Computed values

Within HSE06 hybrid DFT, Fr₄TlBr₅(100) in I4, #79 (11.3 Å thin film) is found to have an IP of 5.84 eV.
Within DFT (PBEsol), ScMnGe in P-62m is found to have a V/N of 15.8 Å³ per atom.
Within MACE-MPA-0 (machine-learned potential), CaMg₂AsP in Cmmm, #65 is found to have a V/N of 22.8 Å³ per atom.
Within HSEsol, Ta2Fe6B in Fm-3m is found to have a density of electronic states g(E) within roughly 0.4 eV on either side of the Fermi level of 0.746 states/eV per atom, a spin polarization around the Fermi energy of -43.47 % and a largest single-site spin moment (m_max) of 2.174 Bohr magnetons.